Task: estimate the HSE06 band edges on the r²SCAN+rVV10 line-up result for a shorted capacitor of polar (Pca21) ZrO2 (111) between Ru(0001) electrodes (6 cation planes thick, hcp Ru strained to fit the film, abrupt single-domain model, polarization counted from cubic fluorite, with 1 O added for each outermost cation at its top interface, polarized away from the top interface) (remark: this method missed its lab check).
Answer: electron barrier (interface that the polarization points away from) 2.90 eV, electron barrier (interface that the polarization points toward) 2.35 eV, hole barrier (interface that the polarization points away from) 2.62 eV and hole barrier (interface that the polarization points toward) 3.18 eV

Q: What does ωB97X-D3(BJ) give for the transition state of the gas-phase protolysis Rh(CH2CHCHCH2)Cp + CH3C(O)OH → Rh(CH2CHCHCH2)(CH3C(O)O) + CpH (singlet-state reaction)?
A: The magnitude of the imaginary frequency is 1474 cm-1 and the total Hirshfeld charge on the first reactant's atoms is 0.13 e.

Task: estimate the optB88-vdW//rev-vdW-DF2 result for SiH3SiHSiH3 adsorbed on Ni-terminated δ-Ni2Si(100) (axes b < a < c) precovered with 2.9 CH2CHCH2 per nm² (1.05 nm² cell) (remark: the same calculation in rev-vdW-DF2 missed its lab check on clean surfaces; the layer rearranges into a higher form than its reference, and a lower one may exist; an adsorbate has partly split; an adsorbed state may be short-lived; a bond is so stretched that an adsorbate may be little more than its pieces).
Answer: change in adsorption energy from the clean surface (positive if weaker) 1.73 eV

Q: What does r²SCAN ΔSCF on r²SCAN+rVV10 geometries give for a C atom (bonded to 3 H and C; one of 4 alike) of intact adsorbed SiH3(NiPr2) on bare Ge(100), with buckled dimers (p(2×2)) (coverage 0.78 per nm²) (remark: not checked against measurements)?
A: The core-level C 1s binding-energy shift (relative to C bonded to 3 H and C in gaseous SiH3(NiPr2)) is -0.20 eV, the initial-state part of the C 1s shift (relative to C bonded to 3 H and C in gaseous SiH3(NiPr2)) is 0.89 eV and the final-state (screening) part of the C 1s shift (relative to C bonded to 3 H and C in gaseous SiH3(NiPr2)) is -1.09 eV.